Simulation summary

1. tetragonal iridium oxide (IrO2) (space group P42/mnm, No. 136), V in solid solution, chemical potentials bounded by the elemental phases or spontaneous vacancy formation, competing compounds not considered: RPBE on r²SCAN geometries (remark: the same calculation in r2SCAN missed its lab check) Ir-rich equilibrium activation enthalpy of diffusion via V_Ir, with its most stable site as the zero of energy 5.69 eV, equilibrium activation energy Q for diffusion via Ir vacancies in the O-rich limit, measured from its lowest-energy site 3.86 eV
2. orthorhombic iridium monosilicide (IrSi) (space group Pnma, No. 62), Os in solid solution, chemical potentials bounded by the elemental phases or spontaneous vacancy formation, competing compounds not considered: RPBE on r²SCAN geometries (remark: the same calculation in r2SCAN missed its lab check; this route is in doubt) Ir-rich equilibrium activation enthalpy of diffusion via V_Ir, with its most stable site as the zero of energy 4.33 eV, equilibrium activation energy Q for diffusion via Ir vacancies in the Si-rich limit, measured from its lowest-energy site 3.01 eV